## Ru2CoAl2 [I4/mmm], (001) surface, 14.0 Å film
HISS results
remark: doubtful
WF: 3.4 eV

## trigonal La₃Pd₆Zn₂Al [P3̄m1], (101̄0) slab, film thickness 9.8 Å
r²SCAN results
WF: 3.5 eV

## cubic NbNiSn [F4̄3m], (110) slab, film thickness 10.5 Å
LDA results
WF: 4.6 eV

## monoclinic IrSnSe [P2₁/c], (001) slab, film thickness 8.9 Å
r²SCAN results
WF: 4.8 eV

## orthorhombic ScCu₂Si [Cmcm], (001) slab, film thickness 9.5 Å
BEEF-vdW results
WF: 4.2 eV

## ScZrIn, (100)-oriented slab, ca. 8 Å thick, outermost indium exchanged for lead
r²SCAN results
WF: 3.1 eV

## rhombohedral Ge₂Te₃ [R3̄m], (112̄0) slab, film thickness 4.1 Å
mBEEF results
WF: 5.4 eV

## trigonal Ni₃Cu₂Al [P3̄m1], (0001) slab, film thickness 18.5 Å
HSE06 results
WF: 4.8 eV

## ZrSnTe₃S, two-dimensional structure
PBEsol results
remark: doubtful
WF: 5.2 eV

## tetragonal Hf₂Pt₂AlSb [I4̄2d], (110) slab, film thickness 6.6 Å
HSE06 results
WF: 4.1 eV

## FeCo5Al6 [Cmmm], (010) surface, 12.0 Å film
HSE06 results
WF: 4.7 eV

## orthorhombic calcium iridate [Pnma], (001) slab, film thickness 10.5 Å
PBEsol results
WF: 4.5 eV

## VPt [P4/mmm], (110) surface, 9.4 Å film
HSE06 results
WF: 4.6 eV

## cubic CuInSn [F4̄3m], (110) slab, film thickness 13.4 Å
PBEsol results
WF: 4.3 eV

## monoclinic Nb₃WMo₂ [Cm], (010) slab, film thickness 6.4 Å
optB88-vdW results
WF: 4.1 eV

## monoclinic CaSc₂Zn₉ [C2/m], (100) slab, film thickness 8.5 Å
r²SCAN results
WF: 3.9 eV

## PtAg₃, (112̄0)-oriented slab, t_film ≈ 8 Å, surface ∥ parent {110}_cubic
r²SCAN results
WF: 4.2 eV

## tetragonal BaCa₄Zn [P4/mmm], (110) slab, film thickness 8.1 Å
r²SCAN results
WF: 2.7 eV

## Ir₂CoZn, (110)-oriented slab, ca. 8 Å thick, outermost cobalt exchanged for ruthenium
LDA results
remark: doubtful
WF: 5.2 eV

## tetragonal NdRu₂Ge₂ [I4/mmm], (100) slab, film thickness 8.4 Å
PBEsol results
WF: 4.3 eV

## CaLaO4 [Cm], (010) surface, 4.0 Å film
PBEsol results
WF: 4.6 eV

## La2PdIn2 [C2/m], (001) surface, 11.3 Å film
r²SCAN results
WF: 3.7 eV

## tetragonal Hf₅N₄ [I4/m], (101) slab, film thickness 11.5 Å
r²SCAN results
WF: 3.3 eV

## hexagonal TiCu₃Al₂ [P6₃/mmc], (101̄0) slab, film thickness 7.1 Å
PBEsol results
WF: 4.4 eV